Computed values

When Sr3Cu2RhO9 (space group P-3m1) is calculated with r2SCAN, the net magnetic moment μ is 0.00 μ_B/atom.

We ran r2SCAN on hexagonal MnSc$_{6}$Sb$_{2}$ (space group P$\bar{6}$2m) and found that its net magnetic moment μ is 0.14 μ_B/atom.

When tetragonal GaCo$_{4}$Sc$_{5}$ (space group P4/mmm) is calculated with r2SCAN, the net magnetic moment μ is 0.00 μ_B/atom.

We ran r2SCAN+U on monoclinic Ti$_{3}$Co$_{3}$Te$_{2}$O$_{16}$ (space group Cm) and found that its net magnetic moment μ is 0.12 μ_B/atom.

We ran r2SCAN+U on CaNiH3BP2O10 (space group C2/c) and found that its net magnetic moment μ is 0.00 μ_B/atom.

When La3AcCu2O8 (space group P4mm) is calculated with r2SCAN, the net magnetic moment μ is 0.00 μ_B/atom.

We ran r2SCAN on tetragonal RuFe$_{3}$Zr$_{4}$ (space group P4/mmm) and found that its net magnetic moment μ is 0.00 μ_B/atom.

When monoclinic V$_{2}$PdS$_{5}$ (space group C2/m) is calculated with r2SCAN, the net magnetic moment μ is 0.00 μ_B/atom.

We ran r2SCAN on rhombohedral NpPbCa$_{2}$O$_{6}$ (space group R3) and found that its net magnetic moment μ is 0.00 μ_B/atom.

When Ti3Co2Ir (space group P-3m1) is calculated with r2SCAN, the net magnetic moment μ is 0.44 μ_B/atom.

When monoclinic NpSc$_{2}$K$_{2}$O$_{6}$ (space group C2/m) is calculated with r2SCAN, the net magnetic moment μ is 0.00 μ_B/atom.

We ran r2SCAN+rVV10 on monoclinic USr$_{2}$Cs$_{3}$Te$_{6}$ (space group C2/m) and found that its net magnetic moment μ is 0.00 μ_B/atom.

We ran r2SCAN on Zr5NiZn4 (space group P4/mmm) and found that its net magnetic moment μ is 0.00 μ_B/atom.

When orthorhombic Pt$_{2}$Pd$_{3}$Fe$_{3}$ (space group Cmmm) is calculated with r2SCAN, the net magnetic moment μ is 1.48 μ_B/atom.

We ran r2SCAN+rVV10 on triclinic C$_{18}$H$_{12}$O$_{14}$Yb$_{2}$ (space group P$\bar{1}$) and found that its net magnetic moment μ is 0.00 μ_B/atom.

When tetragonal CuNi$_{3}$Ce$_{2}$Si$_{4}$ (space group P$\bar{4}$m2) is calculated with r2SCAN, the net magnetic moment μ is 0.00 μ_B/atom.